DFT results

Task: estimate the r2SCAN+rVV10 result for the (0001) face of α-quartz SiO2 with 9.7 geminal silanols per nm², after 6.3 OH per nm² were substituted by Cl (1.44 nm² slab cell) (remark: from a provisional projection).
Answer: mean Cl-Si ICOHP for added Cl bonded to 1 Si -8.06 eV and mean Cl-Si bond order (ICOBI) for added Cl bonded to 1 Si 0.89

Q: What does RPBE on rescaled r2SCAN geometries (VASP) give for substitutional Al on the Ru site at the (111) intrinsic stacking fault in cubic Ru (space group Fm-3m) (relative to the bulk site) (remark: not checked against measurements; the reference site may not be converged)?
A: The segregation energy in a hexagonally stacked layer 1.1 Å from the fault centre is 0.294 eV, the E_seg (cubic stacking, 3.2 Å from the fault midplane) is 0.075 eV and the E_seg (cubic stacking, 5.4 Å from the fault midplane) is -0.076 eV.

Q: What does LDA give for Zr-doped wurtzite Al0.75Sc0.25N with Zr on 12.5% of cation sites and charge-compensating vacancies on 4.17% of cation sites (σ = 0, single SQS configuration, Al28Sc12Zr6N48) (remark: the same calculation in r2SCAN+rVV10 missed its lab check)?
A: The electromechanical coupling coefficient k_t² is 27.8 %.

Task: estimate the r2SCAN result for an O atom (neighbours Ga at 1.86 Å (which has 4 O), Zn at 1.94 Å (4 O), Zn at 2.06 Å (4 O), Zn at 2.09 Å (5 O); 2.32 Å from the defect) at an O vacancy (charge +2; the missing O was bonded to 1 In and 3 Zn; nearest metals Zn at 2.1 Å, In at 2.2 Å, Zn at 2.7 Å, Zn at 2.8 Å and Ga at 3.3 Å) in low-density a-InGaZnO4 (ρ = 5.53 g/cm³) (remark: not checked against measurements; a learned potential made the glass; without the cell's charged background, about 0.2 eV higher per unit of positive charge; with the core hole its sign may differ).
Answer: O 1s binding energy shift in the initial-state approximation, relative to the O mean in the pristine film 0.71 eV and change in the atom's initial-state O 1s binding energy on introducing the defect 1.00 eV

Task: estimate the r2SCAN result for a Ga atom (bonded to 5 O; 3.32 Å from the defect) at an O vacancy (charge +2; the missing O was bonded to 3 In and 1 Ga; nearest metals Ga at 2.1 Å, In at 2.2 Å, In at 2.6 Å, In at 2.6 Å and Ga at 3.3 Å) in a-In-Ga-O (cation ratio In:Ga = 2:1) (remark: such values missed their lab check; a learned potential made the glass).
Answer: nuclear quadrupole coupling constant C_Q of ⁷¹Ga -9.5 MHz and electric field gradient asymmetry parameter 0.68

Q: What does harmonic transition-state theory on RPBE//rev-vdW-DF2 give for the reaction (CH3)3CNH2* → (CH3)3CNH* + H* on W(110)?
A: The log₁₀ of the forward rate constant kf (s⁻¹) at 200 °C is 4.0, the log₁₀ of the forward rate constant kf (s⁻¹) at 300 °C is 5.6, the log₁₀ of the forward rate constant kf (s⁻¹) at 400 °C is 6.6, the log10 of the reverse rate coefficient in s⁻¹ per surface site at 300 °C, for unit coverages of the reacting species is -0.5 and the log10 γ at 300 °C, γ = reaction probability per gas-surface collision is -8.3.

Q: What does ωB97M-V/SMD//B3LYP-D4 with no outer waters and a literature proton hydration energy give for the aqueous reaction of [TeO2(OH)]⁻ with H2O to give [TeO2(OH)2]²⁻ and H⁺ (remark: this method missed its lab check; the method's mean absolute error on like measurements is 4.1 log units)?
A: The −log Ka at 25 °C is 19.1 and the standard reaction free energy ΔG° at 25 °C is 108.7 kJ/mol.

Q: What does RPBE on rescaled PBEsol geometries give for the type A step (close-packed edge, {100}-type riser) between (111) terraces of Al3Sc (L12 structure, unreconstructed, one layer high, from the vicinal (223) surface with terraces 11.6 Å wide, second lowest-energy edge termination in PBEsol at midway chemical potentials, whose least coordinated atom is Al with 7 neighbours, with 0.33 fewer Sc atoms per period than the crystal and its terraces would have) (remark: such dipoles came out smaller than the few measured ones)?
A: The step dipole moment per repeat unit (positive when it reduces the work function) is 0.281 D.

Task: estimate the transition-state theory on rev-vdW-DF2//r2SCAN+rVV10 result for the reaction SiHCl3(g) + H* → SiHCl2* + HCl(g) (exchange with a surface group; the two bonds swap partners) at a surface Si atom on Si(111):H (A_cell = 1.15 nm²) (remark: not checked against measurements).
Answer: log10 of the barrier-crossing rate in s⁻¹ per vacant site from the gas phase at 400 °C and 1 Torr -11.7, log10 of the barrier-crossing rate in s⁻¹ per vacant site from the gas phase at 600 °C and 1 Torr -8.5, log10 of the barrier-crossing rate in s⁻¹ per vacant site from the gas phase at 800 °C and 1 Torr -6.5, log10 of the barrier-crossing rate in s⁻¹ per vacant site from the gas phase at 1000 °C and 1 Torr -5.1, base-10 logarithm of the forward reaction rate constant (s⁻¹) from the adsorbed complex at 400 °C -2.5 and base-10 logarithm of the forward reaction rate constant (s⁻¹) from the adsorbed complex at 600 °C 0.9

Task: estimate the rev-vdW-DF2 result for star-C4 adsorbed on Ni-terminated δ-Ni2Si(100) (axes b < a < c) (star-C4: three bare carbon atoms around a fourth) (remark: the surface itself rearranges).
Answer: shortest C–Ni bond length between adsorbate and surface 1.89 angstrom, shortest C–Si bond length between adsorbate and surface 1.83 angstrom and r_max(C–C), adsorbate-internal bonds 1.54 angstrom

Q: What does optB88-vdW//rev-vdW-DF2 give for the MoO2I2* + Al* → MoO2I* + AlI* step on the (110) surface of Mo (remark: this method puts whole depositions too far uphill; a bond is so stretched that an adsorbate may be little more than its pieces)?
A: The reaction energy relative to isolated adsorbed species, without coadsorbate interactions is 0.11 eV.

Q: What does harmonic transition-state theory on optB88-vdW//rev-vdW-DF2 give for the fragmentation of adsorbed Al(CH3)F2 into AlF2 and CH3 adspecies on Al-terminated Al3Ta(110) (remark: the same calculation in rev-vdW-DF2 missed its lab check on barriers)?
A: The log₁₀ of the forward rate constant kf (s⁻¹) at 200 °C is 2.2, the log₁₀ of the forward rate constant kf (s⁻¹) at 300 °C is 4.0, the log₁₀ of the forward rate constant kf (s⁻¹) at 400 °C is 5.3, the log10 of the reverse rate coefficient in s⁻¹ per surface site at 300 °C, for unit coverages of the reacting species is 10.8 and the log10 γ at 300 °C, γ = reaction probability per gas-surface collision is 0.0.